Relaxed structures from a DFT study of the reaction O-H* + O-AlMe(OiPr)* → (O)2Al(OiPr)* + CH4 (later ligand exchange; following O-H* + AlMe2(OiPr) → O-AlMe(OiPr)* + CH4; the grafted Al is bonded to two O and one OH of the surface) on hydroxylated monoclinic HfO2(001), with 7.6 bridging OH per nm²

They can include metastable forms, forms that only their symmetry keeps from distorting, and reference structures, such as a clean host or a free molecule. Many lattices were held, and may come from another functional. Learned potentials proposed many of the starting structures, and made any amorphous part.

A slab (1 Al, 4 C, 25 H, 32 Hf and 73 O atoms), relaxed in r2SCAN+rVV10 with the first 36 atoms held:
135
Lattice="10.179 0 0 0 10.3684 0 0 0 27.5" pbc="T T F"
H 3.292 1.962 6
H 8.381 1.962 6.001
H 3.289 7.146 6
H 8.379 7.145 6
O 3.831 1.323 6.473
O 8.92 1.323 6.473
O 3.829 6.508 6.472
O 8.919 6.507 6.472
H 0.565 0.193 6.641
H 5.654 0.192 6.641
H 0.564 5.377 6.64
H 5.653 5.374 6.643
O 4.339 3.886 6.775
O 9.429 3.885 6.775
O 4.34 9.069 6.774
O 9.429 9.069 6.774
O 1.188 0.791 7.1
O 6.277 0.791 7.099
O 1.187 5.975 7.099
O 6.276 5.973 7.1
Hf 2.993 4.966 7.691
Hf 8.083 4.966 7.691
Hf 2.994 10.15 7.691
Hf 8.083 10.15 7.691
Hf 5.069 2.405 7.925
Hf 10.159 2.406 7.924
Hf 5.069 7.59 7.924
Hf 10.158 7.59 7.924
O 1.733 3.438 8.218
O 6.823 3.437 8.218
O 1.733 8.621 8.218
O 6.823 8.621 8.218
O 3.591 1.225 9.029
O 8.681 1.225 9.029
O 3.591 6.409 9.028
O 8.681 6.409 9.028
O 4.034 3.886 9.304
O 9.122 3.887 9.305
O 4.031 9.07 9.311
O 9.126 9.073 9.31
O 0.811 1.647 9.84
O 5.903 1.641 9.824
O 0.811 6.834 9.83
O 5.905 6.827 9.825
Hf 2.467 2.772 10.196
Hf 7.552 2.768 10.191
Hf 2.457 7.964 10.202
Hf 7.554 7.955 10.193
Hf 4.695 0.218 10.65
Hf 4.694 5.403 10.648
Hf 9.785 5.401 10.645
Hf 9.798 0.212 10.664
O 1.296 4.261 10.932
O 6.379 4.253 10.938
O 6.389 9.446 10.935
O 1.306 9.451 10.957
O 3.127 1.324 11.602
O 8.221 1.329 11.602
O 3.123 6.516 11.595
O 8.218 6.51 11.587
O 3.617 3.835 11.857
O 8.703 3.842 11.857
O 3.624 9.033 11.882
O 8.71 9.019 11.869
O 5.463 0.91 12.507
O 0.359 6.08 12.517
O 5.445 6.093 12.509
O 0.35 0.887 12.558
Hf 2.054 4.942 12.799
Hf 7.135 4.956 12.798
Hf 7.137 10.126 12.799
Hf 2.077 10.141 12.857
Hf 4.267 2.375 13.264
Hf 9.358 2.407 13.251
Hf 4.267 7.585 13.266
Hf 9.388 7.575 13.26
O 0.843 3.502 13.602
O 5.928 3.526 13.635
O 0.881 8.677 13.614
O 5.963 8.669 13.591
O 7.817 6.45 14.145
O 2.708 1.296 14.182
O 7.776 1.279 14.183
O 2.696 6.461 14.158
O 3.156 3.941 14.402
O 8.239 3.944 14.412
O 8.274 9.123 14.428
O 3.201 9.136 14.485
O 5.01 1.733 15.201
O 5.015 6.865 15.199
O 10.022 1.795 15.261
O 10.09 6.939 15.251
Hf 1.661 2.742 15.51
Hf 6.732 2.773 15.49
Hf 1.691 7.95 15.527
Hf 6.723 7.933 15.497
Hf 8.862 0.205 15.723
Hf 3.732 5.378 15.755
Hf 8.832 5.405 15.766
Hf 3.801 0.221 15.974
O 0.472 4.4 16.32
O 5.561 4.376 16.333
O 5.595 9.428 16.327
O 0.457 9.607 16.263
H 1.098 10.29 16.615
O 2.21 1.216 16.672
H 1.103 5.033 16.73
O 2.39 6.443 16.699
O 7.497 6.495 16.707
O 7.41 1.205 16.769
H 6.183 4.99 16.778
O 2.935 3.789 16.939
O 7.998 3.798 16.94
O 2.841 8.983 17.035
O 7.968 9.099 17.006
H 3.548 3.183 17.367
H 8.564 3.199 17.435
H 3.348 8.324 17.518
H 8.434 8.49 17.588
Al 6.408 10.336 17.686
O 4.759 0.821 17.837
H 3.223 1.915 18.616
H 5.343 3.209 18.856
C 4.128 1.422 18.987
C 6.984 9.822 19.5
H 2.936 10.068 19.456
C 5.052 2.459 19.6
H 6.811 8.747 19.65
H 8.069 9.962 19.597
C 3.649 0.357 19.959
H 5.964 2.002 19.99
H 4.475 10.125 20.344
H 4.548 2.974 20.422
H 6.53 10.325 20.355
H 3.142 0.829 20.806

A slab (1 Al, 4 C, 25 H, 32 Hf and 73 O atoms), relaxed in r2SCAN+rVV10 with the first 36 atoms held:
135
Lattice="10.179 0 0 0 10.3684 0 0 0 27.5" pbc="T T F"
H 3.292 1.962 6
H 8.381 1.962 6.001
H 3.289 7.146 6
H 8.379 7.145 6
O 3.831 1.323 6.473
O 8.92 1.323 6.473
O 3.829 6.508 6.472
O 8.919 6.507 6.472
H 0.565 0.193 6.641
H 5.654 0.192 6.641
H 0.564 5.377 6.64
H 5.653 5.374 6.643
O 4.339 3.886 6.775
O 9.429 3.885 6.775
O 4.34 9.069 6.774
O 9.429 9.069 6.774
O 1.188 0.791 7.1
O 6.277 0.791 7.099
O 1.187 5.975 7.099
O 6.276 5.973 7.1
Hf 2.993 4.966 7.691
Hf 8.083 4.966 7.691
Hf 2.994 10.15 7.691
Hf 8.083 10.15 7.691
Hf 5.069 2.405 7.925
Hf 10.159 2.406 7.924
Hf 5.069 7.59 7.924
Hf 10.158 7.59 7.924
O 1.733 3.438 8.218
O 6.823 3.437 8.218
O 1.733 8.621 8.218
O 6.823 8.621 8.218
O 3.591 1.225 9.029
O 8.681 1.225 9.029
O 3.591 6.409 9.028
O 8.681 6.409 9.028
O 4.032 3.886 9.304
O 9.124 3.885 9.302
O 4.033 9.074 9.308
O 9.127 9.074 9.306
O 0.81 1.648 9.838
O 5.894 1.657 9.837
O 0.812 6.833 9.83
O 5.897 6.839 9.833
Hf 2.467 2.769 10.197
Hf 7.555 2.769 10.194
Hf 2.461 7.962 10.2
Hf 7.552 7.962 10.191
Hf 4.693 5.4 10.646
Hf 9.79 5.396 10.642
Hf 4.695 0.218 10.654
Hf 9.793 0.214 10.661
O 1.302 4.26 10.931
O 6.391 4.266 10.923
O 1.306 9.456 10.944
O 6.403 9.478 10.912
O 3.123 1.328 11.612
O 8.217 1.328 11.606
O 3.125 6.514 11.593
O 8.22 6.508 11.581
O 3.619 3.829 11.863
O 8.708 3.832 11.857
O 3.626 9.03 11.87
O 8.711 9.02 11.857
O 5.442 0.891 12.542
O 0.358 6.068 12.515
O 5.435 6.066 12.512
O 0.346 0.886 12.558
Hf 2.055 4.941 12.803
Hf 7.144 4.962 12.784
Hf 2.069 10.136 12.835
Hf 7.143 10.131 12.799
Hf 9.387 7.573 13.239
Hf 4.261 2.385 13.28
Hf 9.358 2.397 13.273
Hf 4.287 7.583 13.259
O 6.019 8.609 13.515
O 0.845 3.498 13.61
O 5.936 3.513 13.608
O 0.881 8.665 13.584
O 7.818 6.46 14.136
O 2.698 1.286 14.205
O 7.773 1.263 14.2
O 2.7 6.463 14.153
O 3.154 3.947 14.416
O 8.243 3.963 14.404
O 3.174 9.144 14.447
O 8.313 9.112 14.424
O 5.013 6.894 15.195
O 10.089 6.947 15.233
O 4.978 1.797 15.278
O 10.012 1.809 15.292
Hf 1.64 2.77 15.541
Hf 6.731 2.838 15.479
Hf 1.684 7.939 15.505
Hf 6.767 7.943 15.481
Hf 8.855 0.16 15.759
Hf 3.737 5.399 15.758
Hf 8.836 5.424 15.764
Hf 3.718 0.233 15.893
O 5.48 9.488 16.023
O 0.47 9.613 16.239
O 0.477 4.422 16.334
O 5.581 4.434 16.316
O 2.238 1.284 16.735
H 1.109 5.062 16.736
H 6.21 5.099 16.688
O 2.372 6.45 16.691
O 7.458 6.47 16.677
H 1.086 10.268 16.66
O 7.417 1.342 16.763
O 8.012 3.845 16.946
O 2.943 3.83 16.968
O 2.828 9.005 17
O 7.76 9.237 17
Al 6.405 10.35 17.234
H 3.518 3.179 17.38
H 8.6 3.206 17.357
H 3.355 8.371 17.497
O 4.911 0.536 17.975
H 5.885 6.685 18.52
H 5.641 3.07 18.563
H 4.096 6.561 18.695
H 3.525 1.734 18.848
H 4.921 8.126 18.933
C 4.498 1.301 19.117
C 5.007 7.044 19.059
C 5.498 2.402 19.417
H 6.474 1.976 19.678
H 3.563 9.96 20.037
H 5.119 6.827 20.122
C 4.291 0.365 20.292
H 5.158 3.004 20.265
H 5.235 10.249 20.567
H 3.925 0.915 21.162

A slab (1 Al, 3 C, 21 H, 32 Hf and 73 O atoms), relaxed in r2SCAN+rVV10 with the first 36 atoms held:
130
Lattice="10.179 0 0 0 10.3684 0 0 0 27.5" pbc="T T F"
H 3.292 1.962 6
H 8.381 1.962 6.001
H 3.289 7.146 6
H 8.379 7.145 6
O 3.831 1.323 6.473
O 8.92 1.323 6.473
O 3.829 6.508 6.472
O 8.919 6.507 6.472
H 0.565 0.193 6.641
H 5.654 0.192 6.641
H 0.564 5.377 6.64
H 5.653 5.374 6.643
O 4.339 3.886 6.775
O 9.429 3.885 6.775
O 4.34 9.069 6.774
O 9.429 9.069 6.774
O 1.188 0.791 7.1
O 6.277 0.791 7.099
O 1.187 5.975 7.099
O 6.276 5.973 7.1
Hf 2.993 4.966 7.691
Hf 8.083 4.966 7.691
Hf 2.994 10.15 7.691
Hf 8.083 10.15 7.691
Hf 5.069 2.405 7.925
Hf 10.159 2.406 7.924
Hf 5.069 7.59 7.924
Hf 10.158 7.59 7.924
O 1.733 3.438 8.218
O 6.823 3.437 8.218
O 1.733 8.621 8.218
O 6.823 8.621 8.218
O 3.591 1.225 9.029
O 8.681 1.225 9.029
O 3.591 6.409 9.028
O 8.681 6.409 9.028
O 4.032 3.886 9.304
O 9.124 3.886 9.302
O 4.032 9.074 9.31
O 9.127 9.075 9.306
O 0.811 1.649 9.839
O 5.895 1.654 9.835
O 0.811 6.834 9.83
O 5.9 6.835 9.829
Hf 2.467 2.77 10.197
Hf 7.554 2.769 10.193
Hf 2.461 7.962 10.2
Hf 7.552 7.961 10.191
Hf 4.693 5.402 10.646
Hf 9.789 5.397 10.642
Hf 4.693 0.219 10.655
Hf 9.794 0.214 10.66
O 1.303 4.262 10.93
O 6.387 4.262 10.928
O 1.307 9.456 10.945
O 6.398 9.472 10.915
O 3.122 1.328 11.612
O 8.217 1.329 11.603
O 3.124 6.513 11.594
O 8.219 6.509 11.581
O 3.62 3.83 11.864
O 8.705 3.835 11.857
O 3.625 9.03 11.874
O 8.71 9.02 11.856
O 5.445 0.899 12.537
O 0.358 6.069 12.514
O 5.44 6.077 12.507
O 0.346 0.886 12.559
Hf 2.055 4.943 12.802
Hf 7.143 4.964 12.785
Hf 2.068 10.136 12.837
Hf 7.142 10.132 12.797
Hf 9.389 7.575 13.24
Hf 4.261 2.385 13.279
Hf 9.354 2.398 13.269
Hf 4.285 7.582 13.264
O 6.005 8.628 13.533
O 0.842 3.5 13.604
O 5.928 3.522 13.619
O 0.882 8.666 13.588
O 7.818 6.463 14.137
O 2.702 1.286 14.203
O 7.77 1.265 14.192
O 2.697 6.463 14.157
O 3.152 3.946 14.415
O 8.24 3.965 14.407
O 8.309 9.111 14.418
O 3.174 9.147 14.459
O 5.017 6.881 15.188
O 10.091 6.949 15.239
O 4.985 1.785 15.283
O 10.01 1.811 15.284
Hf 1.636 2.771 15.529
Hf 6.729 2.842 15.485
Hf 1.687 7.942 15.514
Hf 6.763 7.943 15.487
Hf 8.859 0.16 15.748
Hf 3.738 5.394 15.761
Hf 8.828 5.431 15.767
Hf 3.717 0.236 15.902
O 5.458 9.457 16.079
O 0.471 9.614 16.236
O 0.466 4.419 16.33
O 5.574 4.427 16.339
O 2.227 1.284 16.723
H 6.203 5.088 16.718
O 2.404 6.471 16.703
O 7.447 6.471 16.68
H 1.085 10.271 16.658
O 7.424 1.339 16.753
H 1.097 5.034 16.763
O 2.915 3.829 16.957
O 8.012 3.846 16.951
O 2.818 9.024 17.017
O 7.775 9.235 16.989
Al 6.423 10.341 17.241
H 8.624 3.209 17.33
H 3.424 3.187 17.459
H 3.339 8.39 17.517
O 4.976 0.563 18.037
H 4.951 2.576 18.487
H 2.732 1.501 19.025
C 4.885 1.608 19.017
H 7.015 1.637 19.427
C 3.558 1.499 19.74
C 6.068 1.521 19.966
H 3.522 0.562 20.304
H 3.433 2.332 20.438
H 6.061 0.556 20.484
H 6.023 2.311 20.719

A slab (1 Al, 3 C, 21 H, 32 Hf and 73 O atoms), relaxed in r2SCAN+rVV10 with the first 36 atoms held:
130
Lattice="10.179 0 0 0 10.3684 0 0 0 27.5" pbc="T T F"
H 3.292 1.962 6
H 8.381 1.962 6.001
H 3.289 7.146 6
H 8.379 7.145 6
O 3.831 1.323 6.473
O 8.92 1.323 6.473
O 3.829 6.508 6.472
O 8.919 6.507 6.472
H 0.565 0.193 6.641
H 5.654 0.192 6.641
H 0.564 5.377 6.64
H 5.653 5.374 6.643
O 4.339 3.886 6.775
O 9.429 3.885 6.775
O 4.34 9.069 6.774
O 9.429 9.069 6.774
O 1.188 0.791 7.1
O 6.277 0.791 7.099
O 1.187 5.975 7.099
O 6.276 5.973 7.1
Hf 2.993 4.966 7.691
Hf 8.083 4.966 7.691
Hf 2.994 10.15 7.691
Hf 8.083 10.15 7.691
Hf 5.069 2.405 7.925
Hf 10.159 2.406 7.924
Hf 5.069 7.59 7.924
Hf 10.158 7.59 7.924
O 1.733 3.438 8.218
O 6.823 3.437 8.218
O 1.733 8.621 8.218
O 6.823 8.621 8.218
O 3.591 1.225 9.029
O 8.681 1.225 9.029
O 3.591 6.409 9.028
O 8.681 6.409 9.028
O 4.032 3.886 9.304
O 9.124 3.886 9.302
O 4.032 9.074 9.309
O 9.127 9.075 9.306
O 0.811 1.647 9.838
O 5.893 1.657 9.837
O 0.812 6.833 9.83
O 5.898 6.838 9.832
Hf 2.467 2.77 10.197
Hf 7.554 2.77 10.193
Hf 2.461 7.962 10.2
Hf 7.552 7.963 10.191
Hf 4.693 5.401 10.646
Hf 9.789 5.397 10.641
Hf 4.694 0.219 10.654
Hf 9.793 0.215 10.66
O 1.301 4.26 10.931
O 6.39 4.266 10.925
O 1.306 9.456 10.945
O 6.403 9.479 10.91
O 3.123 1.328 11.612
O 8.217 1.329 11.605
O 3.124 6.514 11.593
O 8.22 6.509 11.581
O 3.619 3.83 11.863
O 8.707 3.833 11.858
O 3.626 9.03 11.871
O 8.711 9.02 11.857
O 5.443 0.894 12.54
O 0.359 6.07 12.513
O 5.436 6.069 12.51
O 0.347 0.888 12.558
Hf 2.054 4.941 12.802
Hf 7.145 4.964 12.784
Hf 2.069 10.136 12.836
Hf 7.143 10.132 12.797
Hf 9.388 7.574 13.239
Hf 4.261 2.385 13.279
Hf 9.357 2.397 13.272
Hf 4.287 7.582 13.26
O 6.019 8.61 13.512
O 0.842 3.501 13.611
O 5.934 3.517 13.61
O 0.88 8.668 13.588
O 7.821 6.461 14.137
O 2.698 1.286 14.205
O 7.772 1.265 14.198
O 2.697 6.462 14.154
O 3.152 3.944 14.414
O 8.241 3.965 14.407
O 8.313 9.112 14.423
O 3.173 9.144 14.452
O 5.015 6.892 15.191
O 10.093 6.946 15.237
O 4.981 1.797 15.274
O 10.013 1.808 15.29
Hf 1.64 2.769 15.538
Hf 6.73 2.842 15.481
Hf 1.686 7.94 15.509
Hf 6.768 7.943 15.478
Hf 8.856 0.161 15.756
Hf 3.739 5.397 15.755
Hf 8.833 5.428 15.768
Hf 3.718 0.236 15.894
O 5.479 9.486 16.019
O 0.47 9.611 16.243
O 0.475 4.42 16.336
O 5.58 4.438 16.323
O 2.238 1.286 16.735
H 6.209 5.101 16.699
O 2.4 6.467 16.7
O 7.451 6.472 16.678
H 1.084 10.265 16.668
O 7.419 1.343 16.759
H 1.105 5.043 16.761
O 8.012 3.847 16.948
O 2.937 3.83 16.963
O 2.825 9.015 17.01
O 7.762 9.238 16.997
Al 6.407 10.351 17.227
H 8.606 3.206 17.349
H 3.494 3.181 17.402
H 3.353 8.369 17.486
O 4.914 0.536 17.965
H 5.605 3.06 18.601
H 3.527 1.672 18.914
C 4.517 1.253 19.14
C 5.501 2.368 19.442
H 6.493 1.955 19.662
H 3.661 9.855 20.027
C 4.375 0.272 20.288
H 5.176 2.939 20.316
H 5.342 10.176 20.512
H 4.023 0.776 21.191

A slab (1 Al, 3 C, 21 H, 32 Hf and 73 O atoms), relaxed in r2SCAN+rVV10 with the first 36 atoms held:
130
Lattice="10.179 0 0 0 10.3684 0 0 0 27.5" pbc="T T F"
H 3.292 1.962 6
H 8.381 1.962 6.001
H 3.289 7.146 6
H 8.379 7.145 6
O 3.831 1.323 6.473
O 8.92 1.323 6.473
O 3.829 6.508 6.472
O 8.919 6.507 6.472
H 0.565 0.193 6.641
H 5.654 0.192 6.641
H 0.564 5.377 6.64
H 5.653 5.374 6.643
O 4.339 3.886 6.775
O 9.429 3.885 6.775
O 4.34 9.069 6.774
O 9.429 9.069 6.774
O 1.188 0.791 7.1
O 6.277 0.791 7.099
O 1.187 5.975 7.099
O 6.276 5.973 7.1
Hf 2.993 4.966 7.691
Hf 8.083 4.966 7.691
Hf 2.994 10.15 7.691
Hf 8.083 10.15 7.691
Hf 5.069 2.405 7.925
Hf 10.159 2.406 7.924
Hf 5.069 7.59 7.924
Hf 10.158 7.59 7.924
O 1.733 3.438 8.218
O 6.823 3.437 8.218
O 1.733 8.621 8.218
O 6.823 8.621 8.218
O 3.591 1.225 9.029
O 8.681 1.225 9.029
O 3.591 6.409 9.028
O 8.681 6.409 9.028
O 4.031 3.885 9.307
O 9.124 3.883 9.302
O 4.035 9.074 9.309
O 9.124 9.072 9.318
O 0.814 1.643 9.833
O 5.897 1.656 9.831
O 0.816 6.829 9.815
O 5.9 6.838 9.833
Hf 2.466 2.768 10.198
Hf 7.557 2.767 10.191
Hf 2.454 7.969 10.191
Hf 7.547 7.965 10.203
Hf 4.693 5.401 10.644
Hf 9.789 5.402 10.636
Hf 4.706 0.219 10.653
Hf 9.794 0.216 10.664
O 1.296 4.253 10.93
O 6.388 4.261 10.923
O 1.301 9.454 10.949
O 6.416 9.486 10.917
O 3.134 1.33 11.615
O 8.22 1.33 11.605
O 3.123 6.521 11.582
O 8.22 6.514 11.59
O 3.617 3.833 11.875
O 8.706 3.836 11.86
O 3.615 9.036 11.865
O 8.712 9.035 11.903
O 0.367 0.911 12.544
O 5.458 0.901 12.529
O 0.374 6.095 12.478
O 5.435 6.074 12.507
Hf 2.046 4.931 12.808
Hf 7.137 4.951 12.78
Hf 2.076 10.149 12.844
Hf 7.156 10.153 12.827
Hf 4.225 7.568 13.224
Hf 4.264 2.373 13.285
Hf 9.369 2.403 13.267
Hf 9.406 7.564 13.258
O 5.973 8.624 13.483
O 0.839 3.525 13.63
O 5.94 3.514 13.614
O 0.874 8.695 13.59
O 2.697 6.431 14.135
O 7.789 6.443 14.144
O 2.712 1.278 14.215
O 7.815 1.286 14.19
O 3.16 3.916 14.446
O 8.261 3.972 14.429
O 3.191 9.141 14.468
O 8.264 9.116 14.528
O 10.147 6.846 15.141
O 5.053 1.724 15.234
O 4.99 6.865 15.165
O 10.081 1.772 15.267
Hf 6.672 7.898 15.354
Hf 6.766 2.808 15.454
Hf 1.669 2.779 15.561
Hf 1.633 8.045 15.557
Hf 9.026 0.151 15.822
Hf 3.676 5.421 15.765
Hf 8.831 5.474 15.781
Hf 3.759 0.237 15.938
O 5.67 9.476 16.152
O 5.522 4.377 16.297
O 0.371 9.423 16.252
O 0.416 4.398 16.37
O 2.375 6.524 16.704
O 7.67 6.801 16.722
O 7.505 1.35 16.764
O 2.426 1.405 16.757
H 1.045 5.009 16.808
O 2.876 3.925 17.028
O 7.908 3.945 16.985
H 6.089 4.808 16.956
O 2.917 9.041 17.043
Al 6.486 0.065 17.36
H 3.443 3.228 17.372
H 8.469 3.344 17.483
H 3.397 8.336 17.485
O 7.979 9.465 17.561
H 8.09 8.501 17.665
O 4.967 0.619 18.007
H 3.615 1.876 18.853
H 5.865 2.99 18.851
C 4.511 1.325 19.165
C 5.58 2.29 19.642
H 3.34 10.017 19.82
H 6.479 1.742 19.955
C 4.101 0.32 20.224
H 5.228 2.866 20.501
H 4.966 10.096 20.543
H 3.691 0.827 21.102

A slab (1 Al, 3 C, 21 H, 32 Hf and 73 O atoms), relaxed in r2SCAN+rVV10 with the first 36 atoms held:
130
Lattice="10.179 0 0 0 10.3684 0 0 0 27.5" pbc="T T F"
H 3.292 1.962 6
H 8.381 1.962 6.001
H 3.289 7.146 6
H 8.379 7.145 6
O 3.831 1.323 6.473
O 8.92 1.324 6.473
O 3.829 6.508 6.472
O 8.919 6.507 6.472
H 0.565 0.193 6.641
H 5.654 0.192 6.641
H 0.564 5.377 6.64
H 5.653 5.374 6.643
O 4.339 3.886 6.775
O 9.429 3.885 6.775
O 4.34 9.07 6.774
O 9.429 9.07 6.774
O 1.188 0.791 7.1
O 6.277 0.791 7.099
O 1.187 5.975 7.099
O 6.276 5.973 7.1
Hf 2.993 4.966 7.691
Hf 8.083 4.966 7.691
Hf 2.994 10.15 7.691
Hf 8.083 10.15 7.691
Hf 5.069 2.406 7.925
Hf 10.158 2.406 7.924
Hf 5.069 7.59 7.924
Hf 10.158 7.59 7.924
O 1.733 3.438 8.218
O 6.823 3.437 8.218
O 1.733 8.621 8.218
O 6.823 8.621 8.218
O 3.591 1.225 9.029
O 8.681 1.225 9.029
O 3.592 6.409 9.028
O 8.681 6.409 9.028
O 4.032 3.886 9.304
O 9.124 3.886 9.302
O 4.033 9.074 9.309
O 9.127 9.075 9.306
O 0.811 1.648 9.838
O 5.893 1.657 9.837
O 0.811 6.834 9.83
O 5.898 6.838 9.833
Hf 2.467 2.77 10.197
Hf 7.554 2.769 10.194
Hf 2.461 7.962 10.2
Hf 7.552 7.962 10.192
Hf 4.693 5.4 10.646
Hf 9.789 5.396 10.642
Hf 4.694 0.219 10.654
Hf 9.793 0.215 10.661
O 1.301 4.259 10.931
O 6.391 4.266 10.924
O 1.306 9.456 10.945
O 6.404 9.48 10.91
O 3.122 1.328 11.612
O 8.217 1.329 11.606
O 3.124 6.514 11.594
O 8.22 6.508 11.581
O 3.619 3.83 11.863
O 8.706 3.833 11.858
O 3.626 9.03 11.871
O 8.711 9.02 11.857
O 5.443 0.892 12.541
O 0.358 6.069 12.515
O 5.435 6.067 12.511
O 0.346 0.887 12.559
Hf 2.054 4.94 12.803
Hf 7.144 4.963 12.784
Hf 2.068 10.136 12.835
Hf 7.142 10.132 12.798
Hf 9.388 7.574 13.239
Hf 4.261 2.385 13.279
Hf 9.356 2.397 13.273
Hf 4.286 7.582 13.259
O 6.02 8.608 13.51
O 0.841 3.5 13.611
O 5.934 3.516 13.61
O 0.88 8.666 13.587
O 7.82 6.461 14.137
O 2.697 1.286 14.204
O 7.771 1.265 14.199
O 2.697 6.462 14.155
O 3.151 3.944 14.414
O 8.241 3.965 14.407
O 8.313 9.112 14.423
O 3.172 9.143 14.45
O 5.015 6.893 15.191
O 10.092 6.946 15.238
O 4.979 1.798 15.275
O 10.011 1.809 15.292
Hf 1.639 2.769 15.538
Hf 6.729 2.842 15.481
Hf 1.685 7.94 15.508
Hf 6.768 7.943 15.478
Hf 8.854 0.161 15.757
Hf 3.739 5.397 15.755
Hf 8.833 5.427 15.768
Hf 3.717 0.236 15.893
O 5.48 9.487 16.015
O 0.469 9.612 16.241
O 0.476 4.421 16.337
O 5.58 4.438 16.324
O 2.235 1.285 16.734
H 6.21 5.104 16.696
O 2.4 6.466 16.7
O 7.451 6.472 16.678
H 1.084 10.268 16.661
O 7.416 1.344 16.761
H 1.106 5.048 16.756
O 8.012 3.846 16.948
O 2.938 3.83 16.963
O 2.824 9.013 17.008
O 7.759 9.239 16.998
Al 6.403 10.352 17.226
H 3.501 3.182 17.395
H 8.603 3.205 17.352
H 3.349 8.365 17.485
O 4.905 0.536 17.957
H 5.601 3.051 18.612
H 3.501 1.683 18.868
C 4.481 1.257 19.122
C 5.464 2.364 19.451
H 6.446 1.943 19.704
H 3.584 9.866 19.979
C 4.294 0.278 20.264
H 5.117 2.941 20.312
H 5.249 10.175 20.523
H 3.914 0.786 21.154

A slab (1 Al, 3 C, 21 H, 32 Hf and 73 O atoms), relaxed in r2SCAN+rVV10 with the first 36 atoms held:
130
Lattice="10.179 0 0 0 10.3684 0 0 0 27.5" pbc="T T F"
H 3.292 1.962 6
H 8.381 1.962 6.001
H 3.289 7.146 6
H 8.379 7.145 6
O 3.831 1.323 6.473
O 8.92 1.323 6.473
O 3.829 6.508 6.472
O 8.919 6.507 6.472
H 0.565 0.193 6.641
H 5.654 0.192 6.641
H 0.564 5.377 6.64
H 5.653 5.374 6.643
O 4.339 3.886 6.775
O 9.429 3.885 6.775
O 4.34 9.069 6.774
O 9.429 9.069 6.774
O 1.188 0.791 7.1
O 6.277 0.791 7.099
O 1.187 5.975 7.099
O 6.276 5.973 7.1
Hf 2.993 4.966 7.691
Hf 8.083 4.966 7.691
Hf 2.994 10.15 7.691
Hf 8.083 10.15 7.691
Hf 5.069 2.405 7.925
Hf 10.159 2.406 7.924
Hf 5.069 7.59 7.924
Hf 10.158 7.59 7.924
O 1.733 3.438 8.218
O 6.823 3.437 8.218
O 1.733 8.621 8.218
O 6.823 8.621 8.218
O 3.591 1.225 9.029
O 8.681 1.225 9.029
O 3.591 6.409 9.028
O 8.681 6.409 9.028
O 4.032 3.886 9.304
O 9.124 3.886 9.302
O 4.033 9.074 9.309
O 9.127 9.075 9.306
O 0.81 1.648 9.839
O 5.893 1.658 9.837
O 0.811 6.834 9.83
O 5.898 6.839 9.833
Hf 2.467 2.77 10.197
Hf 7.554 2.769 10.193
Hf 2.461 7.962 10.2
Hf 7.552 7.962 10.191
Hf 4.693 5.4 10.646
Hf 9.789 5.396 10.641
Hf 4.694 0.218 10.654
Hf 9.793 0.214 10.66
O 1.301 4.26 10.931
O 6.391 4.266 10.924
O 1.306 9.456 10.945
O 6.404 9.48 10.91
O 3.123 1.328 11.612
O 8.217 1.328 11.606
O 3.124 6.514 11.594
O 8.22 6.508 11.581
O 3.62 3.829 11.862
O 8.707 3.833 11.858
O 3.627 9.03 11.871
O 8.711 9.02 11.856
O 5.442 0.891 12.541
O 0.358 6.068 12.515
O 5.435 6.066 12.511
O 0.346 0.886 12.559
Hf 2.054 4.941 12.802
Hf 7.144 4.963 12.784
Hf 2.069 10.136 12.836
Hf 7.143 10.132 12.798
Hf 9.388 7.574 13.238
Hf 4.261 2.385 13.279
Hf 9.357 2.398 13.273
Hf 4.287 7.582 13.259
O 6.021 8.607 13.51
O 0.843 3.5 13.61
O 5.935 3.516 13.61
O 0.881 8.665 13.586
O 7.82 6.461 14.137
O 2.698 1.286 14.204
O 7.772 1.265 14.198
O 2.697 6.462 14.155
O 3.153 3.945 14.413
O 8.242 3.965 14.406
O 3.173 9.144 14.45
O 8.314 9.113 14.422
O 5.015 6.893 15.192
O 10.091 6.947 15.238
O 4.978 1.799 15.277
O 10.012 1.81 15.291
Hf 1.64 2.769 15.538
Hf 6.73 2.841 15.48
Hf 1.686 7.939 15.507
Hf 6.769 7.941 15.477
Hf 8.856 0.161 15.757
Hf 3.739 5.397 15.755
Hf 8.834 5.426 15.768
Hf 3.719 0.235 15.893
O 5.482 9.487 16.014
O 0.471 9.614 16.238
O 0.478 4.423 16.336
O 5.582 4.438 16.324
O 2.235 1.282 16.734
H 6.211 5.105 16.695
O 2.396 6.462 16.699
O 7.45 6.471 16.678
H 1.087 10.273 16.656
O 7.418 1.343 16.761
H 1.108 5.053 16.751
O 8.014 3.845 16.947
O 2.941 3.827 16.962
O 2.827 9.01 17.005
O 7.761 9.237 16.996
Al 6.406 10.35 17.225
H 3.509 3.179 17.389
H 8.605 3.204 17.353
H 3.348 8.365 17.49
O 4.908 0.533 17.958
H 5.638 3.042 18.598
H 3.523 1.703 18.869
C 4.498 1.264 19.121
C 5.498 2.358 19.441
H 6.475 1.926 19.69
H 3.579 9.89 19.99
C 4.302 0.292 20.268
H 5.164 2.943 20.302
H 5.252 10.177 20.524
H 3.934 0.81 21.157
